DFT results

With PET-OMat-S (machine-learned potential), we obtain for Sc₄PN₃ in #221 (remark: doubtful: the cell and its end members may not have kept one structure) an alloy formation enthalpy from the Fm3̄m parent compounds ScN and ScP of 345.6 meV/atom.